{"compound": "hexagonal TaMoN₂", "space_group": "P6̄m2", "system": "at 2 GPa", "method": "BLYP", "volume [Å³/atom]": 11}
{"compound": "monoclinic HfPtSe₄", "space_group": "P2/m", "system": "biaxially strained by -1.2% in the (100) plane", "method": "PBE+D3(BJ)", "d_max from Se to its first coordination shell [angstrom]": 2.659, "strain component in the direction normal to (100) [%]": 1.050}
{"compound": "monoclinic SnSiO₄", "space_group": "Pc", "system": "biaxially strained by -2% in the (001) plane", "method": "DFT (r2SCAN)", "elastic strain energy [meV per atom]": 3.570, "half-trace of the in-plane stress tensor (compression negative) [GPa]": -1.405}
{"compound": "trigonal ScInGaN₃", "space_group": "P3m1", "method": "DFT (PBE)", "Voigt–Reuss–Hill shear modulus [GPa]": 53.93, "polycrystalline Young's modulus (Hill) [GPa]": 143.0, "second-order elastic constant C11 [GPa]": 232.2, "second-order elastic constant C12 [GPa]": 98.17, "second-order elastic constant C13 [GPa]": 78.74}